Compound, Space group, Case, Theory, Remark, Result
Hf2W7, "P-3m1, #164", (0001) in-plane biaxial strain of -3%, PBEsol, -, "density of states within about 0.2 eV of the Fermi level 0.544 states/eV per atom; energy relative to the unstrained cell 36.54 meV/atom; mean in-plane stress, positive in tension -11.75 GPa"
TbYIn2Al4, "P4/mmm, #123", -, PBEsol, -, density of states within about 0.2 eV of the Fermi level 1.093 states/eV per atom; spin polarisation near the Fermi level -66.09 %; shear modulus (Hill average) 56.12 GPa; Young's modulus (Hill average) 134.3 GPa; elastic constant C11 142.2 GPa; elastic constant C12 45.58 GPa
Ni3Pd2Al, "C2/m, #12", in the Ni3Cu2Al lattice, r²SCAN, -, density of states within about 0.2 eV of the Fermi level 0.835 states/eV per atom
ZrTi4Co, "P4/mmm, #123", -, r2SCAN+rVV10, -, density of states within about 0.2 eV of the Fermi level 0.937 states/eV per atom; spin polarisation near the Fermi level -3.31 %; largest spin moment on one atom 1.178 μB
CsSnTe2, "I4/mcm, #140", -, r2SCAN+D3(BJ), -, density of states within about 0.2 eV of the Fermi level 0.382 states/eV per atom
Hf4InGa, "C2/m, #12", -, TM, "doubtful: the average over energy may be far from the value at the Fermi level itself, and can even change the other way", density of states within about 0.2 eV of the Fermi level 0.633 states/eV per atom
In3As2Sb, "P-3m1, #164", "+2.4% strain along [0001], no Poisson relaxation", r2SCAN+D3(BJ), -, density of states within about 0.2 eV of the Fermi level 0.451 states/eV per atom
MnCr3Ga4, "P4/mmm, #123", -, vdW-DF-cx+SOC, -, "density of states within about 0.2 eV of the Fermi level 0.665 states/eV per atom; largest spin moment on one atom 2.499 μB; largest orbital moment on one atom, in size 0.043 μB"
LaAu4Al3, P4/mmm, on the lattice of LaAu4Ga3, PBEsol, doubtful, density of states within about 0.2 eV of the Fermi level 0.524 states/eV per atom
Mg3LaY2Ag3, "Amm2, #38", -, PBEsol, -, density of states within about 0.2 eV of the Fermi level 0.857 states/eV per atom
Ba2Pt6Si, "C2/m, #12", in the Ca2Pt6Si lattice, PBEsol, -, density of states within about 0.2 eV of the Fermi level 0.292 states/eV per atom
Rh2Co3PtAl2, "Pmmm, #47", -, PBEsol, -, density of states within about 0.2 eV of the Fermi level 1.215 states/eV per atom; spin polarisation near the Fermi level -41.20 %; largest spin moment on one atom 1.691 μB